DFT results

| Compound | Space group | Functional | Result |
|---|---|---|---|
| BaSr₂RuO₆ | P2₁/c, No. 14 | DFT (r2SCAN) | magnitude of the Sr quadrupole coupling constant 44.2 MHz; highest nuclear quadrupole resonance frequency of strontium 6.87 MHz; EFG tensor eigenvalue V_zz for Ru -11.7 ×10²¹ V/m²; quadrupole asymmetry parameter for ruthenium 0.16; magnitude of the Ru quadrupole coupling constant 130 MHz; highest nuclear quadrupole resonance frequency of ruthenium 38.7 MHz |
| Mg₂Rh₃Bi | P-3m1, No. 164 | DFT (r2SCAN) | magnitude of the Bi quadrupole coupling constant 17.6 MHz; highest nuclear quadrupole resonance frequency of bismuth 2.94 MHz |
| Ca₂Pt₂Ga | C2/c, No. 15 | DFT (r2SCAN) | magnitude of the Ga quadrupole coupling constant 22.0 MHz; highest nuclear quadrupole resonance frequency of gallium 11.2 MHz |
| TbNiAl2 | Cmcm | DFT (r2SCAN) | magnitude of the Al quadrupole coupling constant 7.83 MHz; highest nuclear quadrupole resonance frequency of aluminum 2.34 MHz |
| BaAuGa | P213 | DFT (r2SCAN) | magnitude of the Ga quadrupole coupling constant 36.0 MHz; highest nuclear quadrupole resonance frequency of gallium 18.0 MHz |
| LaTiNbO₆ | Pna2₁, No. 33 | DFT (r2SCAN) | magnitude of the Ti quadrupole coupling constant 11.5 MHz; highest nuclear quadrupole resonance frequency of titanium 2.33 MHz; EFG tensor eigenvalue V_zz for Nb -4.76 ×10²¹ V/m²; quadrupole asymmetry parameter for niobium 0.87; magnitude of the Nb quadrupole coupling constant 36.8 MHz; highest nuclear quadrupole resonance frequency of niobium 5.74 MHz |
| Ti₄VGe₃ | I4/mcm, No. 140 | DFT (r2SCAN) | magnitude of the V quadrupole coupling constant 5.00 MHz; highest nuclear quadrupole resonance frequency of vanadium 1.07 MHz |
| TiCuGaSi | P4/nmm, No. 129 | DFT (r2SCAN) | magnitude of the Cu quadrupole coupling constant 0.597 MHz; highest nuclear quadrupole resonance frequency of copper 0.298 MHz; EFG tensor eigenvalue V_zz for Ga -0.95 ×10²¹ V/m²; quadrupole asymmetry parameter for gallium 0.00; magnitude of the Ga quadrupole coupling constant 3.91 MHz; highest nuclear quadrupole resonance frequency of gallium 1.96 MHz |
| orthorhombic AgSCN | Pnnm | DFT (r2SCAN) | magnitude of the N quadrupole coupling constant 1.96 MHz; highest nuclear quadrupole resonance frequency of nitrogen 1.50 MHz; EFG tensor eigenvalue V_zz for S 20.3 ×10²¹ V/m²; quadrupole asymmetry parameter for sulfur 0.06; magnitude of the S quadrupole coupling constant 34.0 MHz; highest nuclear quadrupole resonance frequency of sulfur 17.0 MHz |
| YAc(BO₃)₂ | C2/c, No. 15 | DFT (r2SCAN) | magnitude of the B quadrupole coupling constant 2.64 MHz; highest nuclear quadrupole resonance frequency of boron 1.32 MHz |
| CrMnFe₆ | R-3m, No. 166 | DFT (r2SCAN) | magnitude of the Mn quadrupole coupling constant 12.9 MHz; highest nuclear quadrupole resonance frequency of manganese 3.88 MHz |
| MgTa2Co2 | P4/mbm | DFT (r2SCAN) | magnitude of the Ta quadrupole coupling constant 1658 MHz; highest nuclear quadrupole resonance frequency of tantalum 354 MHz; EFG tensor eigenvalue V_zz for Co 4.64 ×10²¹ V/m²; quadrupole asymmetry parameter for cobalt 0.02; magnitude of the Co quadrupole coupling constant 47.1 MHz; highest nuclear quadrupole resonance frequency of cobalt 10.1 MHz |